Calculated properties

When La₂YGa₂Al₃O₁₂ in I4₁/acd (temperature: 300, mass of: Y, mass: 138.9) is calculated with Boltzmann equation in r2SCAN, with Y's mass set to 138.9, the wave-like tunneling fraction of the lattice thermal conductivity at 300 K from the Boltzmann transport equation in r2SCAN with the mass of one element altered is 11.88 %, the four-phonon contribution to the total scattering rate of heat-carrying phonons at 300 K with one element's mass modified (BTE, r2SCAN) is 4.4 %, the Λ_50 at 300 K (phonon BTE, r2SCAN, mass of one element changed) is 168.4 nm, the κ_L along a at 300 K (BTE, r2SCAN, one element's mass modified) is 6.11 W m-1 K-1, the phonon thermal conductivity along the b axis at T = 300 K from r²SCAN Boltzmann transport calculations with the mass of one atomic species modified is 6.11 W m-1 K-1 and the phonon thermal conductivity in the c direction at 300 K from the BTE with r2SCAN force constants and one element assigned a different mass is 7.20 W m-1 K-1.
When delafossite copper(I) aluminate in R3̄m (temperature: 300, grain: 20, mass of: Cu, mass: 23.0) is calculated with Boltzmann equation in r2SCAN, with Cu's mass set to 23, the wave-like tunneling fraction of the lattice thermal conductivity at 300 K from the Boltzmann transport equation in r2SCAN with the mass of one element altered is 0.30 %, the four-phonon contribution to the total scattering rate of heat-carrying phonons at 300 K with one element's mass modified (BTE, r2SCAN) is 8.5 %, the Λ_50 at 300 K (phonon BTE, r2SCAN, mass of one element changed) is 65.7 nm, the κ_L along a at 300 K (BTE, r2SCAN, one element's mass modified) is 59.19 W m-1 K-1, the phonon thermal conductivity along the b axis at T = 300 K from r²SCAN Boltzmann transport calculations with the mass of one atomic species modified is 59.19 W m-1 K-1 and the phonon thermal conductivity in the c direction at 300 K from the BTE with r2SCAN force constants and one element assigned a different mass is 83.00 W m-1 K-1.